First-principles data

Formula	System	Functional	Remark	Lower-bound estimate of the decadic logarithm of the uptake-rate ratio of Si3N4 to SiO2 at 150 °C	Lower-bound estimate of the decadic logarithm of the uptake-rate ratio of Si3N4 to SiO2 at 250 °C	log10(r_Si3N4/r_SiO2) upper bound (150 °C)	log10(r_Si3N4/r_SiO2) upper bound (250 °C)
amorphous Si3N4 with 4.3 NH2/nm² and 4.3 NH/nm² vs amorphous SiO2 with 4.1 OH/nm²	initial uptake of bis(cyclopentadienyl)dihydridomolybdenum with no inhibitor, gas-phase precursor at a pressure of 10 Pa	transition-state theory on HSE06-D3(BJ)//r2SCAN+rVV10 (no better than guessing on published processes)	r2SCAN+rVV10 missed its lab check on sticking probabilities; first steps on ideal surfaces, not a film's selectivity; one patch of a glass that a learned potential made; the limits are for a further step that takes 1 s or no time; the slab has a lower form; this approach missed its lab check on selectivity; uptake on SiO2 may be too high	-22.1	-13.7	-14.1	-11.6